Computed values

Calculations on CsAuSe (Cmcm, orthorhombic) with r2SCAN + spin-orbit coupling yield a valence-band spin-splitting energy of 0.00 meV, a linear spin-splitting coefficient for holes of 0.00 eV Å, a conduction-band spin splitting of 0.00 meV and a spin-splitting parameter α of the conduction band of 0.00 eV Å. Calculations on Mg2PtSn2 (P-1, triclinic) with DFT (r2SCAN) yield a Pt 5d orbital occupancy per atom of 9.2, an occupied Pt 5d band center relative to the Fermi level of -3.74 eV, a Sn 5s orbital occupancy per atom of 1.6, an occupied Sn 5s band center relative to the Fermi level of -7.59 eV, a Sn 5p orbital occupancy per atom of 3.3 and an occupied Sn 5p band center relative to the Fermi level of -3.07 eV. With r2SCAN+U, we obtain for Li2NpSnCl8 (P-1, triclinic) a Np 6d orbital occupancy per atom of 2.1, a Np 5f orbital occupancy per atom of 3.8, a band center ε_5f − E_VBM of occupied Np states of -1.78 eV, a Sn 5s orbital occupancy per atom of 2.0, a band center ε_5s − E_VBM of occupied Sn states of -4.46 eV and a Sn 5p orbital occupancy per atom of 1.2. Calculations on C8H9N3O2S2 (P-1, triclinic) with r2SCAN+rVV10 yield a N 2p orbital occupancy per atom of 3.3, a band center ε_2p − E_VBM of occupied N states of -3.98 eV, a S 3p orbital occupancy per atom of 2.6 and a band center ε_3p − E_VBM of occupied S states of -3.70 eV.